amorphous InGaZnO4 (cooled at 270 K/ps), In atom (neighbours O at 2.05, 2.05, 2.13, 2.33 and 2.34 Å; nearest metal Zn at 2.91 Å; 7.47 Å from the defect) at an O vacancy holding one H (charge 0; as H on metal; the missing O was bonded to 1 In, 1 Ga and 1 Zn; nearest metals Zn at 1.4 Å, Ga at 2.0 Å, In at 3.0 Å, In at 3.2 Å and Ga at 3.3 Å)
functional: LAK on r2SCAN geometries
remark: not checked against measurements; a learned potential made the glass; it may ionize in a larger cell; the isotropic part lacks core polarization; this form is never the stable one in HSE06
isotropic ¹¹⁵In hyperfine coupling: 103 MHz
principal ¹¹⁵In hyperfine value (smallest in size): 101 MHz
principal ¹¹⁵In hyperfine value (middle in size): 101 MHz
principal ¹¹⁵In hyperfine value (largest in size): 108 MHz

conversion of ZnF* + H* to Zn* + HF* over the iridium (111) surface
functional: RPBE//rev-vdW-DF2
remark: the saddle is only one stage's, and another may be higher; DFT didn't follow the whole path
activation barrier from the separately adsorbed reactants: 0.94 eV

isolated neutral Ca–Sb diatomic system, minimum-energy electronic state among those found
functional: scalar-relativistic r2SCAN
highest occupied orbital energy (0.25 Å apart): -2.32 eV
highest occupied orbital energy (0.3 Å apart): -3.76 eV
highest occupied orbital energy (0.35 Å apart): -4.09 eV
highest occupied orbital energy (0.4 Å apart): -3.64 eV
highest occupied orbital energy (0.45 Å apart): -3.27 eV
highest occupied orbital energy (0.5 Å apart): -3.15 eV

Ru(0001), with a quarter layer of O in hcp hollows (2×2), surface Ru atom (bonded to O and 9 Ru, and to O of the adsorbate; 1.1 Å below the adsorbate-free surface's top heavy atom; one of 2 alike) beside intact adsorbed O3, coverage 0.99 per nm²
functional: r2SCAN ΔSCF on r2SCAN+rVV10 geometries
remark: at best metastable, as a reacted form is lower
core-level Ru 3d5/2 binding energy (from the Fermi level, calibrated to one measured line): 280.28 eV
core-level Ru 3d5/2 binding-energy shift (relative to the substrate's own line): 0.29 eV
initial-state part of the Ru 3d5/2 shift (relative to the substrate's own line): 0.32 eV
final-state (screening) part of the Ru 3d5/2 shift (relative to the substrate's own line): -0.03 eV